N12 gives Sc2VNiO6 in P21/c a density of states within about 0.4 eV of the Fermi level of 0.454 states/eV per atom, a spin polarisation near the Fermi level of 8.23 % and a largest spin moment on one atom of 1.247 μB.

rMS-RPBEl predicts that Zr8Au2GaPd in P422 has a density of states within about 0.4 eV of the Fermi level of 1.237 states/eV per atom.

rSCAN gives BiNi2F9 in P321 a density of states within about 0.4 eV of the Fermi level of 0.194 states/eV per atom, a spin polarisation near the Fermi level of 65.51 % and a largest spin moment on one atom of 1.030 μB.

DFT (PBEsol) predicts that Nb2TaVSn4Sb4 in I4mm has a density of states within about 0.4 eV of the Fermi level of 0.392 states/eV per atom.